Q: What does HSE06 give for the (010) surface of Rb4Hg2O (space group C2/m) (6.3 Å film) (remark: doubtful: it includes the strain energy of another functional's geometry)?
A: The E_surf is 0.16 J/m2.